1. ZnEt2 adsorbed on fluorinated wurtzite ZnO(0001), with 5.6 bridging F per nm², coverage 0.92 per nm², intact: r2SCAN+rVV10 (remark: the slab has an unscreened polarization field; a bond of the surface opens) minimum Zn–Zn bond length, adsorbate to surface 2.52 angstrom, shortest C(adsorbate)-Zn(surface) bond length 2.25 angstrom, shortest Zn(adsorbate)-F(surface) bond length 1.96 angstrom, largest adsorption-induced change in Zn-C bond length 0.127 angstrom, largest adsorption-induced change in C-H bond length 0.014 angstrom